[ωB97M-V//ωB97X-D3(BJ)] gaseous Co(CO)(NO)(SMe2), name: carbonyl(dimethyl sulfide)(nitrosyl)cobalt (remark: spin-contaminated): Co 3d share of the orbital emptied by vertical ionization = 91 %, Co 4s share of the orbital emptied by vertical ionization = 6 %, root-mean-square radius of the orbital emptied by vertical ionization = 0.9 Å
[ωB97M-V//ωB97X-D3(BJ)] gaseous Co(allyl)(CO)2, name: (allyl)dicarbonylcobalt: Co 3d share of the orbital emptied by vertical ionization = 89 %, Co 4s share of the orbital emptied by vertical ionization = 8 %, root-mean-square radius of the orbital emptied by vertical ionization = 0.9 Å
[ωB97M-V//ωB97X-D3(BJ)] gaseous CoCp(OH2), name: aqua(cyclopentadienyl)cobalt: Co 3d share of the orbital emptied by vertical ionization = 92 %, C 2p share of the orbital emptied by vertical ionization = 6 %, root-mean-square radius of the orbital emptied by vertical ionization = 1.0 Å
[ωB97M-V//ωB97X-D3(BJ)] gaseous CoH(chd), name: (1,3-cyclohexadiene)hydridocobalt: Co 3d share of the orbital emptied by vertical ionization = 41 %, C 2p share of the orbital emptied by vertical ionization = 35 %, Co 4s share of the orbital emptied by vertical ionization = 13 %, H 1s share of the orbital emptied by vertical ionization = 9 %, root-mean-square radius of the orbital emptied by vertical ionization = 1.7 Å
[ωB97M-V//ωB97X-D3(BJ)] gaseous CoCp(PH3), name: (cyclopentadienyl)(phosphine)cobalt: Co 3d share of the orbital emptied by vertical ionization = 94 %, C 2p share of the orbital emptied by vertical ionization = 4 %, root-mean-square radius of the orbital emptied by vertical ionization = 0.9 Å
[ωB97M-V//ωB97X-D3(BJ)] gaseous Co(CO)2(NO)(OH2), name: aquadicarbonyl(nitrosyl)cobalt (remark: spin-contaminated): Co 3d share of the orbital emptied by vertical ionization = 88 %, O 2p share of the orbital emptied by vertical ionization = 5 %, root-mean-square radius of the orbital emptied by vertical ionization = 1.0 Å